Computed values

Hf-N bond-breaking reaction in wet etching of an oxidized hafnium nitride surface (modeled as the cluster Hf(OH)3-NH2) by aqueous OH⁻, explicit solvation by 3 extra waters, 1 molar etchant, hydrolytic mechanism; ωB97M-V/SMD//B3LYP-D4 (remark: this method missed its lab check; the change with temperature is unreliable; the metal has fewer neighbors than in many solids, so may react far more easily than its film; the metal may hold too few waters; ωB97M-V's barriers on metals are below measured ones); Gibbs energy of activation at 80 °C taken as the largest increase from the reactants or any preceding minimum 48.3 kJ mol⁻¹; log10 of the reaction rate per bond in 1/s from the Eyring equation at 80 °C with 1 M etchant 5.7
the aqueous cleavage of the Sc-O bond of ScF2(H2O)-OSc(OH)2(H2O) (a cluster model of Sc2O3) by F⁻, 3 further explicit waters, etchant at 1 mol/L, a path on which the metal first binds the new group; ωB97M-V/SMD//B3LYP-D4 (remark: this method missed its lab check; the change with temperature is unreliable; the metal has fewer neighbors than in many solids, so may react far more easily than its film; the metal may hold too few waters; ωB97M-V's barriers on metals are below measured ones; forms with a further bridge, which can be much lower, were left out); Gibbs energy of activation at 80 °C taken as the largest increase from the reactants or any preceding minimum 55.6 kJ mol⁻¹; log10 of the reaction rate per bond in 1/s from the Eyring equation at 80 °C with 1 M etchant 4.6
aqueous reaction of NH3 with the Si model cluster SiH3-SiH3 that cleaves its Si–Si bond, direct reaction in 1 M etchant without forming an adduct, 3 extra explicit solvent waters; ωB97M-V/SMD//B3LYP-D4 (remark: this method missed its lab check; the change with temperature is unreliable); Gibbs energy of activation at 80 °C taken as the largest increase from the reactants or any preceding minimum 153.6 kJ mol⁻¹; log10 of the reaction rate per bond in 1/s from the Eyring equation at 80 °C with 1 M etchant -9.9
silicon–bromine bond cleavage by HF in aqueous media on a halogen-etched silicon surface modeled as a Si(SiH3)3–Br cluster, 2 extra explicit H2O, [etchant] = 1 M, associative pathway; ωB97M-V/SMD//B3LYP-D4 (remark: this method missed its lab check; the change with temperature is unreliable); Gibbs energy of activation at 80 °C taken as the largest increase from the reactants or any preceding minimum 53.9 kJ mol⁻¹; log10 of the reaction rate per bond in 1/s from the Eyring equation at 80 °C with 1 M etchant 4.9